Computed values

- amorphous SiO2 film surface with an areal OH density of 4.1/nm², reaction Ru(tmm)(CO)3 → Ru(tmm)(CO)2* + CO (Ru(tmm)(CO)3 = tricarbonyl(trimethylenemethane)ruthenium) at a full inhibitor layer of pivalic acid (bound by tBuCOOH + OH* → C5H9O2* + H2O; 2.8 per nm²), less one molecule per cell,, 1.45 nm² cell: r²SCAN+rVV10 (remark: one patch of a glass that a learned potential made; the slab has a lower form) Bader atomic charge of the O atom taking part in the reaction, at the transition state -1.44 e, Bader atomic charge of the Ru atom taking part in the reaction, at the transition state 0.87 e, Bader atomic charge of the C atom taking part in the reaction, at the transition state 1.17 e